Calculated properties

Calculations on TiNb₃O₆ in R-3 with r2SCAN+U yield an in-plane (ab) hole effective mass of 2.2 m_0 and a c-axis hole effective mass of 11 m_0.
With r²SCAN, we obtain for VO₂F in Cc a hole effective mass at 17° from the a axis of 2.2 m_0, a hole effective mass at 17 degrees from the direction perpendicular to the ab plane of 7.2 m_0 and a b-axis hole effective mass of 9.7 m_0.
With r2SCAN+rVV10, we obtain for K₄Au₆S₅ in P-62c an in-plane (ab) hole effective mass of 3.8 m_0 and a c-axis hole effective mass of 3.6 m_0.
With r2SCAN+U, we obtain for CaVO₂ in R-3m an in-plane (ab) hole effective mass of 8.6 m_0 and a c-axis hole effective mass of 22 m_0.